DFT results

Formula & Space group & System & Method & Result \\
\hline
Pt2NiIn & P4/mmm & - & PBEsol & elastic constant C12 178.8 GPa; elastic constant C13 174.0 GPa; elastic constant C33 276.5 GPa; elastic constant C44 95.58 GPa; largest spin moment on one atom 0.441 μB; Poisson's ratio (Hill average) 0.335 \\
AgSn2Sb3 & Cc & - & mTASK & density of states within about 0.4 eV of the Fermi level 0.072 states/eV per atom \\
NbVPt3Zn & I4/mmm & - & AM05 & computed band gap 0.0 eV \\
GaAl2N3 & P-3m1 & under 8 GPa pressure & r2SCAN & volume 8 Å³ per atom \\
Ni6SnAs & P4/mmm & - & PBEsol & resistivity at 300 K 29 μΩ cm \\
CdAlGaSe3Te & P1 & (100) plane strained biaxially by +3% & LDA & energy relative to the unstrained cell 10.45 meV/atom; mean in-plane stress, positive in tension 2.045 GPa \\
ordered In0.75Ga0.25Te0.25S0.75 & Pm & (001) plane strained biaxially by +1.5%, remaining dimensions unchanged & HSE06 & computed band gap 1.9 eV \\
MgIr2Sn2 & P-3m1 & - & r2SCAN+SOC & computed band gap 0.0 eV \\
WSeTe & C2/m & (100) plane strained biaxially by -3% & rVV10 & density of states within about 0.2 eV of the Fermi level 0.296 states/eV per atom; energy relative to the unstrained cell 24.98 meV/atom; mean in-plane stress, positive in tension -5.446 GPa \\
V2TiWS8 & Pmm2 & - & optB86b-vdW & density of states within about 0.4 eV of the Fermi level 0.500 states/eV per atom; spin polarisation near the Fermi level 14.73 %; largest spin moment on one atom 0.759 μB \\
Li3ClI2 & Imm2 & - & r2SCAN & lattice constant a 4.340 Å; lattice constant b 13.07 Å; lattice constant c 5.990 Å; density 3.031 g/cm³; mean distance to the nearest neighbour 2.515 Å; shortest distance from Li to its first shell of neighbours 2.375 Å \\
PtAl & Pmmn & - & r2SCAN & density of states within about 0.2 eV of the Fermi level 0.380 states/eV per atom; mean Fermi velocity 6.700 10⁵ m/s \\